DFT results

corundum (alumina), C_O–Ge_Al, charge +1, spin 1, about C1 symmetry, nucleus: Al with 5 O at 1.84 to 1.97 Å and 1 C at 1.98 Å, 1.98 Å from the atom with the most spin by r2SCAN on HSE06 geometries (remark: the isotropic part lacks core polarization) → isotropic ²⁷Al hyperfine coupling a 12.5 MHz, axial ²⁷Al hyperfine coupling b (A∥ = a + 2b) 4.77 MHz
bare cubic TaN(100), distorted, N atom (bonded to 2 C and Si, and to Ta of the surface; one of 2 alike) of intact adsorbed SiH2(NEt2)2, coverage 0.65 per nm² by r2SCAN ΔSCF on r2SCAN+rVV10 geometries (remark: not checked against measurements; the thin slab distorts; the surface is metastable, as it has a lower form; the slab is probably too thin, so it may be 0.4 eV off; the hole is probably overscreened in this small cell) → core-level N 1s binding-energy shift (relative to N bonded to 2 C and Si in gaseous SiH2(NEt2)2, after adding the adsorbate-free surface's work function) -0.35 eV, final-state (screening) part of the N 1s shift (relative to N bonded to 2 C and Si in gaseous SiH2(NEt2)2, after adding the adsorbate-free surface's work function) -2.31 eV
zinc oxide, Bi_Zn defect, charge +2, spin 1/2, about C3v symmetry, nucleus: O with 3 Zn at 2.05 to 2.08 Å and 1 Bi at 2.10 Å, with the most spin, mean of 3 alike by HSE06 hybrid DFT → isotropic ¹⁷O hyperfine coupling a -64.0 MHz, axial ¹⁷O hyperfine coupling b (A∥ = a + 2b) -34.2 MHz, quadrupole coupling eQVzz/h of ¹⁷O -4.36 MHz, field-gradient asymmetry η 0.09, net spin on the atom (in its Voronoi cell) 0.194 electrons, net s spin on the atom (in its PAW sphere) 0.009 electrons
polar o-HfO2 co-doped on the cation sublattice with Ca (3.12%) and Mo (3.12%), fully relaxed Hf30CaMoO64 supercell, one special quasi-random structure by DFT (PBEsol) (remark: not checked against measurements) → mean optical permittivity 5.28
shorted PbTiO3-based FeCAP (P4mm phase, (001) orientation) with Al(001) electrodes, 16 cation planes thick, ending in TiO2 below and PbO above, fcc Al strained to fit the film, abrupt single-domain model, polarized away from the top interface, planes counted from the interface that the polarization points away from by r2SCAN+rVV10 (remark: not checked against measurements; an electrode reconstructed) → mean cation Bader charge in cation plane 7 1.43 e, mean cation Bader charge in cation plane 8 2.30 e, mean cation Bader charge in cation plane 9 1.43 e, mean cation Bader charge in cation plane 10 2.29 e, mean cation Bader charge in cation plane 11 1.43 e, mean cation Bader charge in cation plane 12 2.28 e
zinc-blende InP [F-43m], Cu on In's site by r2SCAN+rVV10 with HSE06 band edges (remark: a charge may not be stable; this method missed its lab check) → highest stable charge 0.00 e
ScAl [Pm-3m], B trapped at a vacancy of Al by RPBE on rescaled r2SCAN geometries (remark: not checked against measurements) → log10 of the vacancies per host atom needed to trap half of the B (100 °C) -7.3, log10 of the vacancies per host atom needed to trap half of the B (400 °C) -4.4, log10 of the vacancies per host atom needed to trap half of the B (800 °C) -3.1
AlN(0001), with OH on three in four of the top Al atoms and H2O on the rest, after adsorbing 6.0 HF per nm², removal of one surface atom as AlF3(g), 1.00 nm² cell by RPBE//r2SCAN+rVV10 (remark: not checked against measurements; a rebuilt layer, which a real surface needn't reach; an upper bound; the polar slab has an unscreened field; the starting surface has a lower form) → removal energy (at the easiest site found, with any ligands taken from the surface) 2.68 eV
tetragonal SrTiO3 [I4/mcm], Au on Ti's site, charge -3, atom: Sr with 10 O at 2.54 to 3.13 Å and 1 Au at 2.89 Å, 2.9 Å from the defect by r2SCAN meta-GGA → Bader charge of Sr (ground state) 1.57 e, change in the Bader charge of Sr (from the perfect crystal) -0.06 e
the aqueous cleavage of the In-O bond of In(OH)2(H2O)-OSi(OH)3 (a cluster model of a silicate of In) by HCl, 3 further explicit waters, etchant at 1 mol/L, its parts already together, a path on which the metal first binds the new group by ωB97M-V/C-PCM//B3LYP-D4 (remark: this method missed its lab check; includes the metal's uptake of water; the metal may hold too few waters; forms with a further bridge, which can be much lower, were left out) → Gibbs energy of the product complex relative to the separated reactants (25 °C) -95.3 kJ/mol
the reaction Mo(PF3)6(g) + 9 CH3OH(g) → Mo(s) + 9 CO(g) + 6 PH3(g) + 18 HF(g) by rev-vdW-DF2 (remark: this method missed its lab check, putting depositions too far uphill) → reaction free energy with each gas at 1 bar (400 °C) -0.13 eV
cobalt [Fm-3m, #225], tensile axis ∥ [100], all other σij = 0 by DFT (PBEsol) (remark: past the first instability in PBEsol) → transverse strain (along [010], at 15% tensile strain) -3.8 %, transverse strain (along [010], at 17.5% tensile strain) -4.2 %, transverse strain (along [010], at 20% tensile strain) -4.5 %, transverse strain (along [010], at 22.5% tensile strain) -4.8 %, transverse strain (along [010], at 25% tensile strain) -5.2 %, transverse strain (along [010], at 27.5% tensile strain) -5.5 %
zinc-blende boron nitride, Pb_B defect by DD-RSH-CAM (remark: not converged with the cell's size; this method missed its lab check on levels) → zero phonon line (hole capture at charge 0) 5.48 eV, relaxation energy (hole capture at charge 0) 0.60 eV, mean phonon energy (hole capture at charge 0) 135 meV, lower bound on the Huang Rhys factor (hole capture at charge 0) 4.5, classical barrier to nonradiative capture (hole capture at charge 0) 9.94 eV, emission peak if radiative (hole capture at charge 0) 4.88 eV
missing oxygen atom with 2 added fluorine atoms near the Ge(001)/HfO2 interface, 0.4 Å inside the amorphous HfO2 layer from interface 1, the top (001) Ge face by TASK (remark: one site in one model; shallow levels aren't counted; includes a wider rearrangement of the stack) → stable charge with the Fermi level at the VBM of Ge 0.00 e, stable charge with the Fermi level at the CBM of Ge -2 e
Mg-Hf codoped zincblende Al0.75Sc0.25N with 8.33% and 8.33% of the cations replaced, respectively, fully relaxed Al28Sc12Hf4Mg4N48 supercell, one special quasi-random structure by r2SCAN+rVV10 → effective coordination number of Hf 3.9, mean bond length of Hf 2.039 Å, effective coordination number of N 3.8, mean bond length of N 1.963 Å
O-vacancy defect near the interface of an amorphous HfO2 film on amorphous SiO2 (model #2), 5.3 Å into the amorphous SiO2 from interface 1, total charge 0, reaction: Si-Si + a free H atom → Si• + H-Si, or a bridge of H by HISS (remark: one path at one site in one model; not checked against measurements) → energy of the initial state relative to the neutral site alone and a free H atom 0.06 eV, energy of the transition state relative to the neutral site alone and a free H atom 0.19 eV, energy of the final state relative to the neutral site alone and a free H atom -1.68 eV
gallium phosphide, S_P–H_i, trigonal C_3v center, charge q = 0 by RPBE at r2SCAN's lattice → bond length H-Ga (at the defect, 64-site cell, one k-point) 1.647 Å, mean distance from S to 3 Ga neighbours (for the defect's S, 64-site cell, one k-point) 2.378 Å
amorphous In-Zn oxide (In:Zn = 5:1), O atom (bonded to 2 In and 2 Zn; 3.59 Å from the defect) at an O vacancy (charge 0; the missing O was bonded to 2 In and 1 Zn; nearest metals In at 1.2 Å, In at 2.1 Å, Zn at 2.2 Å, Zn at 3.1 Å and In at 3.4 Å) by LAK on r2SCAN geometries (remark: such values missed their lab check; a learned potential made the glass) → quadrupole coupling C_Q of ¹⁷O 2.32 MHz
initially clean Al(100) surface with F at a coverage of 18.9 × 10¹⁴ cm⁻², recoil ejection of F from the surface, outward normal impulse on the fluorine atom, bound to 1 surface aluminum atom and recessed 0.01 Å from the highest atom, recoil energy 9.075 eV, one trajectory in a 1.27 nm² cell at 0 K by r2SCAN molecular dynamics → kinetic energy of the F along the normal (at 5.75 fs) 7.73 eV, kinetic energy of the F along the normal (at 12.21 fs) 5.66 eV, kinetic energy of the F along the normal (at 18.4 fs) 4.15 eV, kinetic energy of the F along the normal (at 27.13 fs) 2.75 eV, kinetic energy of the F along the normal (at 37.36 fs) 1.98 eV, kinetic energy of the F along the normal (at 50.8 fs) 1.55 eV
a-InGaZnO (In:Ga:Zn = 3:1:1), Ga atom (bonded to 4 O at 1.81 to 1.89 Å), quenched structure 5, no defects by r2SCAN with semicore states (remark: such values missed their lab check; a learned potential made the glass; the sign means little, as η is near 1) → quadrupole coupling C_Q of ⁷¹Ga 15.3 MHz
tetragonal BaTiO3 [P4mm], Be on Ba's site by HSE06 hybrid DFT (remark: the perfect host is probably unstable at 0 K; this charge state isn't settled) → distance from the Be atom to its nearest neighbour, O (charge +2) 1.53 Å, displacement of the Be atom from the lattice site (charge +2) 1.49 Å, distance from the Be atom to its nearest neighbour, O (charge 0) 1.72 Å, displacement of the Be atom from the lattice site (charge 0) 1.60 Å
gas-phase dissociation SbMe2(tBu) → SbMe2 + tBu by r2SCAN-D4//ωB97X-D3(BJ) (remark: not checked against measurements) → bond dissociation energy at 0 K 1.86 eV
W(110) surface with a 1/2 ML (2×1) oxygen overlayer in threefold sites, Ti atom (in C6H18N3Ti; bonded to 3 N, and to 2 O of the surface) of the adsorbed product of the step Ti(NMe2)4 → Ti(NMe2)3* + NMe2*, surface coverage 0.88 nm⁻² by PBEsol ΔSCF on r2SCAN+rVV10 geometries (remark: not checked against measurements; the product may have lower forms; less sure for a transition metal in a compound) → core-level Ti 2p3/2 binding-energy shift (relative to Ti bonded to 4 N in gaseous Ti(NMe2)4, after adding the adsorbate-free surface's work function) 0.00 eV
Pd monomer at an A step (square microfacet) on Re(0001) by transition-state theory on PBEsol with r2SCAN+rVV10's prefactor (remark: the same calculation in r2SCAN+rVV10 missed its lab check on barriers) → rate per path of hopping along the step's foot (25 °C) 0.041 s⁻¹, rate per path of hopping along the step's foot (100 °C) 26 s⁻¹, rate per path of hopping along the step's foot (250 °C) 43000 s⁻¹, rate per path of hopping along the step's foot (400 °C) 2.6e+06 s⁻¹